DFT results

Crystal & Space group & System & Method & Remark & Result \\
\hline
rutile GeO₂ & #136 & Ga substitutional on Ge adjacent to a Ga substitutional on Ge, ground-state configuration in each charge state & DFT-HSE06 & the pair may not be bound; the supercell may bias an open shell's anisotropy; not checked against measurements & transition level above the valence band top at a hydrostatic volume change of -1.5% (-1/-2) 0.802 eV; transition level above the valence band top at a hydrostatic volume change of +1.5% (-1/-2) 0.777 eV; transition level above the valence band top at -2% biaxial strain in the (001) plane (-1/-2) 0.837 eV; transition level above the valence band top at +2% biaxial strain in the (001) plane (-1/-2) 0.753 eV; transition level above the valence band top at -1% strain under uniaxial stress along [100] (-1/-2) 0.803 eV; transition level above the valence band top at +1% strain under uniaxial stress along [100] (-1/-2) 0.790 eV \\
m-ZrO₂ & - & Nb substitutional on Zr adjacent to a Ga substitutional on Zr, ground-state configuration in each charge state & DFT-HSE06 & the pair may not be bound; the supercell may bias an open shell's anisotropy; its two charges lie on unlike sites or axes; not checked against measurements & transition level above the valence band top at a hydrostatic volume change of -1.5% (-1/-2) 4.731 eV; transition level above the valence band top at a hydrostatic volume change of +1.5% (-1/-2) 4.619 eV; transition level above the valence band top at -2% biaxial strain in the (001) plane (-1/-2) 4.922 eV; transition level above the valence band top at +2% biaxial strain in the (001) plane (-1/-2) 4.462 eV; transition level above the valence band top at -1% strain under uniaxial stress along [100] (-1/-2) 4.724 eV; transition level above the valence band top at +1% strain under uniaxial stress along [100] (-1/-2) 4.609 eV \\
Ge & - & lattice vacancy adjacent to a substitutional Al atom, ground-state configuration in each charge state & DFT-HSE06 & - & transition level above the valence band top at a hydrostatic volume change of -1.5% (-2/-3) 0.381 eV; transition level above the valence band top at a hydrostatic volume change of +1.5% (-2/-3) 0.360 eV; transition level above the valence band top at -2% biaxial strain in the (001) plane in the most favourable orientation (-2/-3) 0.360 eV; transition level above the valence band top at +2% biaxial strain in the (001) plane in the most favourable orientation (-2/-3) 0.218 eV; transition level above the valence band top at -1% strain under uniaxial stress along [110] in the most favourable orientation (-2/-3) 0.303 eV; transition level above the valence band top at +1% strain under uniaxial stress along [110] in the most favourable orientation (-2/-3) 0.341 eV \\
α-Al₂O₃ & #167 & Y substitutional on Al adjacent to a La substitutional on Al, ground-state configuration in each charge state & DFT-HSE06 & the supercell may bias an open shell's anisotropy; not checked against measurements & transition level above the valence band top at a hydrostatic volume change of -1.5% (+1/0) 0.985 eV; transition level above the valence band top at a hydrostatic volume change of +1.5% (+1/0) 0.956 eV; transition level above the valence band top at -2% biaxial strain in the (001) plane (+1/0) 0.984 eV; transition level above the valence band top at +2% biaxial strain in the (001) plane (+1/0) 0.751 eV; transition level above the valence band top at -1% strain under uniaxial stress along [100] in the most favourable orientation (+1/0) 0.977 eV; transition level above the valence band top at +1% strain under uniaxial stress along [100] in the most favourable orientation (+1/0) 0.955 eV \\
wurtzite GaN & P63mc & Li on Ga's site next to S on N's site, in its lowest form at each charge & DFT-HSE06 & its two charges lie on unlike sites or axes; not checked against measurements & transition level above the valence band top at a hydrostatic volume change of -1.5% (0/-1) 0.804 eV; transition level above the valence band top at a hydrostatic volume change of +1.5% (0/-1) 0.841 eV; transition level above the valence band top at -2% biaxial strain in the (001) plane (0/-1) 0.664 eV; transition level above the valence band top at +2% biaxial strain in the (001) plane (0/-1) 0.876 eV; transition level above the valence band top at -1% strain under uniaxial stress along [100] in the most favourable orientation (0/-1) 0.762 eV; transition level above the valence band top at +1% strain under uniaxial stress along [100] in the most favourable orientation (0/-1) 0.821 eV \\
ZrSiO₄ & #141 & Y substitutional on Zr adjacent to an Y substitutional on Zr, ground-state configuration in each charge state & DFT-HSE06 & the pair may not be bound; the supercell may bias an open shell's anisotropy; not checked against measurements & transition level above the valence band top at a hydrostatic volume change of -1.5% (-1/-2) 0.765 eV; transition level above the valence band top at a hydrostatic volume change of +1.5% (-1/-2) 0.755 eV; transition level above the valence band top at -2% biaxial strain in the (001) plane (-1/-2) 0.748 eV; transition level above the valence band top at +2% biaxial strain in the (001) plane (-1/-2) 0.781 eV; transition level above the valence band top at -1% strain under uniaxial stress along [100] in the most favourable orientation (-1/-2) 0.770 eV; transition level above the valence band top at +1% strain under uniaxial stress along [100] in the most favourable orientation (-1/-2) 0.786 eV \\
ZnTe & - & Zn-site vacancy adjacent to a P substitutional on Te, ground-state configuration in each charge state & DFT-HSE06 & the pair may not be bound; not checked against measurements & transition level above the valence band top at a hydrostatic volume change of -1.5% (-2/-3) 1.667 eV; transition level above the valence band top at a hydrostatic volume change of +1.5% (-2/-3) 1.712 eV; transition level above the valence band top at -2% biaxial strain in the (001) plane in the most favourable orientation (-2/-3) 1.605 eV; transition level above the valence band top at +2% biaxial strain in the (001) plane in the most favourable orientation (-2/-3) 1.619 eV; transition level above the valence band top at -1% strain under uniaxial stress along [110] in the most favourable orientation (-2/-3) 1.631 eV; transition level above the valence band top at +1% strain under uniaxial stress along [110] in the most favourable orientation (-2/-3) 1.668 eV \\
HfZrO₄ & #7 & La substitutional on Hf adjacent to a F substitutional on O, chemically ordered alloy, most stable configuration at every charge state & DFT-HSE06 & the supercell may bias an open shell's anisotropy; not checked against measurements & transition level above the valence band top at a hydrostatic volume change of -1.5% (-1/-2) 5.338 eV; transition level above the valence band top at a hydrostatic volume change of +1.5% (-1/-2) 5.251 eV; transition level above the valence band top at +2% biaxial strain in the (001) plane (-1/-2) 5.284 eV; transition level above the valence band top at -1% strain under uniaxial stress along [100] (-1/-2) 5.289 eV \\
rhombohedral LaAlO₃ & #167 & Fe substitutional on Al, ground-state configuration in each charge state & DFT-HSE06 & rough, as the host's stress is far from linear; the spin is unsure; the supercell may bias an open shell's anisotropy; a doubtful electronic state; not checked against measurements & transition level above the valence band top at a hydrostatic volume change of -1.5% (+1/0) 1.150 eV; transition level above the valence band top at a hydrostatic volume change of +1.5% (+1/0) 0.898 eV; transition level above the valence band top at +2% biaxial strain in the (001) plane (+1/0) 0.680 eV; transition level above the valence band top at -1% strain under uniaxial stress along [100] in the most favourable orientation (+1/0) 0.981 eV; transition level above the valence band top at +1% strain under uniaxial stress along [100] in the most favourable orientation (+1/0) 0.952 eV \\
diamond (C) & - & lattice vacancy adjacent to a substitutional Mg atom, ground-state configuration in each charge state & DFT-HSE06 & the spin is unsure & transition level above the valence band top at a hydrostatic volume change of -1.5% (0/-1) 2.360 eV; transition level above the valence band top at a hydrostatic volume change of +1.5% (0/-1) 2.353 eV; transition level above the valence band top at -2% biaxial strain in the (001) plane in the most favourable orientation (0/-1) 2.045 eV; transition level above the valence band top at +2% biaxial strain in the (001) plane in the most favourable orientation (0/-1) 1.948 eV; transition level above the valence band top at -1% strain under uniaxial stress along [110] in the most favourable orientation (0/-1) 2.277 eV; transition level above the valence band top at +1% strain under uniaxial stress along [110] in the most favourable orientation (0/-1) 2.201 eV \\
4H-SiC & - & N substitutional on C adjacent to an As substitutional on Si, ground-state configuration in each charge state & DFT-HSE06 & the pair may not be bound; a charge isn't stable at this strain; not checked against measurements & transition level above the valence band top at a hydrostatic volume change of -1.5% (+2/+1) 1.856 eV; transition level above the valence band top at -2% biaxial strain in the (001) plane (+2/+1) 1.928 eV \\
Si & - & substitutional Au atom adjacent to a substitutional Al atom, ground-state configuration in each charge state & DFT-HSE06 & the spin is unsure & transition level above the valence band top at a hydrostatic volume change of -1.5% (0/-1) 0.583 eV; transition level above the valence band top at a hydrostatic volume change of +1.5% (0/-1) 0.599 eV; transition level above the valence band top at -2% biaxial strain in the (001) plane in the most favourable orientation (0/-1) 0.373 eV; transition level above the valence band top at +2% biaxial strain in the (001) plane in the most favourable orientation (0/-1) 0.357 eV; transition level above the valence band top at -1% strain under uniaxial stress along [110] in the most favourable orientation (0/-1) 0.491 eV; transition level above the valence band top at +1% strain under uniaxial stress along [110] in the most favourable orientation (0/-1) 0.496 eV \\
alpha-quartz SiO₂ & - & O-site vacancy adjacent to a Sn substitutional on Si, ground-state configuration in each charge state & DFT-HSE06 & the supercell may bias an open shell's anisotropy; not checked against measurements & transition level above the valence band top at a hydrostatic volume change of -1.5% (0/-1) 6.410 eV; transition level above the valence band top at a hydrostatic volume change of +1.5% (0/-1) 6.359 eV; transition level above the valence band top at -2% biaxial strain in the (001) plane (0/-1) 6.452 eV; transition level above the valence band top at +2% biaxial strain in the (001) plane (0/-1) 6.305 eV; transition level above the valence band top at -1% strain under uniaxial stress along [100] in the most favourable orientation (0/-1) 6.391 eV; transition level above the valence band top at +1% strain under uniaxial stress along [100] in the most favourable orientation (0/-1) 6.343 eV \\
beta-Si3N4 & P63/m & Al on Si's site next to C on Si's site, in its lowest form at each charge & DFT-HSE06 & the pair may not be bound; the supercell may bias an open shell's anisotropy; its two charges lie on unlike sites or axes; not checked against measurements & transition level above the valence band top at a hydrostatic volume change of -1.5% (-1/-2) 4.814 eV; transition level above the valence band top at a hydrostatic volume change of +1.5% (-1/-2) 4.438 eV; transition level above the valence band top at -2% biaxial strain in the (001) plane (-1/-2) 4.708 eV; transition level above the valence band top at +2% biaxial strain in the (001) plane (-1/-2) 4.517 eV; transition level above the valence band top at -1% strain under uniaxial stress along [100] in the most favourable orientation (-1/-2) 4.618 eV; transition level above the valence band top at +1% strain under uniaxial stress along [100] in the most favourable orientation (-1/-2) 4.585 eV \\
AlN & - & Y substitutional on Al adjacent to a Ti substitutional on Al, ground-state configuration in each charge state & DFT-HSE06 & not checked against measurements & transition level above the valence band top at a hydrostatic volume change of -1.5% (+1/0) 3.574 eV; transition level above the valence band top at a hydrostatic volume change of +1.5% (+1/0) 3.504 eV; transition level above the valence band top at -2% biaxial strain in the (001) plane (+1/0) 3.892 eV; transition level above the valence band top at +2% biaxial strain in the (001) plane (+1/0) 3.188 eV; transition level above the valence band top at -1% strain under uniaxial stress along [100] in the most favourable orientation (+1/0) 3.607 eV; transition level above the valence band top at +1% strain under uniaxial stress along [100] in the most favourable orientation (+1/0) 3.465 eV \\